First-principles data

* Rb₂CaPbF₆ (Fm3̄m, #225): DFT (r2SCAN) E(VB) − E(VB−1) 2.11 eV
* SrY₂O₄ (Fd3̄m, #227): DFT (r2SCAN) E(VB) − E(VB−1) 0.00 eV
* RbCa(CO₃)F (P6̄2m, #189): DFT (r2SCAN) E(VB) − E(VB−1) 0.74 eV
* C₇H₈O₂ (P2₁/c, #14): r2SCAN+rVV10 E(VB) − E(VB−1) 0.00 eV